PBEsol ΔSCF on r2SCAN+rVV10 geometries run on hydrogen-passivated Si(111) surface with one H per outermost Si atom, surface Si atom (bonded to 4 Si; 0.8 Å below the surface's top heavy atom; one of 9 alike) finished: core-level Si 2p3/2 binding energy (from the vacuum level, calibrated to one measured line) = 104.14 eV, core-level Si 2p3/2 binding-energy shift (relative to the substrate's own line) = 0.02 eV
r2SCAN run on amorphous InGaZnO4 (cooled at 3 K/ps), In atom (bonded to 6 O; 3.48 Å from the defect) at an O vacancy (charge 0; the missing O was bonded to 1 Ga and 2 Zn; nearest metals Zn at 1.5 Å, Ga at 1.7 Å, Zn at 1.9 Å, Zn at 3.2 Å and Zn at 3.5 Å) (remark: not checked against measurements; a learned potential made the glass; with the core hole its sign may differ) finished: initial-state In 1s binding-energy shift (relative to its element's mean in the defect-free film) = -0.20 eV, initial-state In 1s binding-energy shift (relative to the same atom without the defect) = -0.01 eV
PBEsol run on OH-terminated amorphous SiO2 (4.1 OH nm⁻²), band of the bend of OH bonded to Si (mixed with the Si-O stretch of OH bonded to Si; motion of the slab's own bonds; the higher in wavenumber of 2 such; 2 modes per cell) at the reacting site before the step O-H* + O-SiCl3* → (O)2SiCl2* + HCl (earlier: SiCl4 binds at O-H and loses Cl as HCl), supercell cross-section 1.5 nm² (remark: not checked against measurements; one small patch, and a learned potential made the glass) finished: infrared intensity (per cell, field normal to the surface) = 110 km/mol
harmonic transition-state theory on optB88-vdW//rev-vdW-DF2 run on reaction Ru(Me-amd)2(CO)2* → Ru(Me-amd)(CO)2* + Me-amd* on Ru(0001) precovered with 5.0 H per nm², 1.59 nm² cell, Me-amd: N,N'-dimethylacetamidinate (remark: the same calculation in rev-vdW-DF2 missed its lab check on clean surfaces' barriers; the search may have missed a lower arrangement of the layer; DFT didn't follow the whole path; may be too fast, as any rise to the separated fragments isn't counted) finished: log10 of the forward rate constant in s⁻¹ (200 °C) = 11.8, log10 of the forward rate constant in s⁻¹ (300 °C) = 12.1, log10 of the forward rate constant in s⁻¹ (400 °C) = 12.4, log10 of the reaction probability per collision from the gas (300 °C, if the layer doesn't block it) = 0.0
r2SCAN molecular dynamics run on uncovered (-111) face of HfO2 in the monoclinic phase, one impact of a neutral 25 eV Ne atom, incident along the normal, aimed at a point 0.1 Å from the highest Hf atom, on a line that passes 1.69 Å from O at the top and 0.10 Å from Hf 0.9 Å below the top, slab at 0 K, depths below the host's highest atom, negative above it (remark: one trajectory, not a mean) finished: kinetic energy of the slab (at 27.3 fs) = 7.92 eV, kinetic energy of the slab (at 32.5 fs) = 7.28 eV, kinetic energy of the slab (at 37.7 fs) = 6.68 eV, kinetic energy of the slab (at 80.3 fs) = 3.45 eV, kinetic energy of the slab (at 122.3 fs) = 2.82 eV